First-principles data

Task: estimate the DFT-HSE06 result for the (001) surface of Ca2InOsO6 (P21/c) (ending in 2 O over InOs, from the bulk band edges).
Answer: ionization potential 5.82 eV

Q: What does DFT-r2SCAN give for Ba2Mn2OSe2F2(001) surface (No. 139) (terminated by half a plane of Se, with Ba beneath, from the bulk band edges)?
A: The ionization potential is 5.07 eV.

Q: What does DFT-HSE06 give for potassium metaarsenate(010) surface (No. 19) (O-terminated, with O beneath, from the bulk band edges)?
A: The ionization potential is 9.13 eV.

Q: What does DFT-r2SCAN give for SrInF5(11-2) surface (No. 15) (F-terminated, with F and F beneath, from the bulk band edges)?
A: The ionization potential is 9.34 eV.

Task: estimate the DFT-HSE06 result for K2NaInSb2(010) surface (No. 64) (K-terminated, with Sb beneath, from the bulk band edges).
Answer: ionization potential 2.67 eV

Q: What does DFT-HSE06 give for weberite strontium pyroantimonate(001) surface (terminated by half a plane of O, with half a plane of Sr2Sb2, half a plane of O and O beneath, from the bulk band edges)?
A: The ionization potential is 7.24 eV.

Task: estimate the DFT-r2SCAN result for Mg2WO5(001) surface (No. 63) (Mg-terminated, with O beneath, from the bulk band edges).
Answer: ionization potential 7.29 eV

Task: estimate the DFT-HSE06 result for double perovskite Ba2ScNbO6(111) surface (terminated by half a plane of Sc, with BaO3 beneath, from the bulk band edges).
Answer: ionization potential 4.18 eV

Q: What does DFT-HSE06 give for Cu2MoO4(001) surface (No. 70) (Cu-terminated, with 2 O beneath, from the bulk band edges)?
A: The ionization potential is 6.04 eV.

Task: estimate the DFT-HSE06 result for iron(II) oxide(111) surface (No. 15) (O-terminated, with 2 Fe beneath, from the bulk band edges).
Answer: ionization potential 4.04 eV

Q: What does DFT-HSE06 give for the (10-1) surface of CaNb2O6 (C2/m) (ending in O over O and NbO, from the bulk band edges)?
A: The ionization potential is 8.33 eV.

Q: What does DFT-HSE06 give for Al2GeS(110) surface (No. 122) (Al2GeS-terminated, with Al2GeS beneath, from the bulk band edges)?
A: The ionization potential is 5.51 eV.

Q: What does DFT-HSE06 give for RbCr3S5(001) surface (No. 12) (terminated by half a plane of Cr, with S beneath, from the bulk band edges)?
A: The ionization potential is 4.79 eV.

Task: estimate the DFT-HSE06 result for the (100) surface of alpha-P3N5 (C2/c) (ending in N over PN, from the bulk band edges).
Answer: ionization potential 7.36 eV

Task: estimate the DFT-r2SCAN result for Y4Zr3O12(10-2) surface (No. 1) (terminated by 3 O, with 2 O beneath, from the bulk band edges).
Answer: ionization potential 6.35 eV

Q: What does DFT-HSE06 give for Cu2HgO4(105) surface (No. 141) (terminated by Cu (out of 3 Cu), with 2 O (out of HgO3) and Cu beneath, from the bulk band edges)?
A: The ionization potential is 8.00 eV.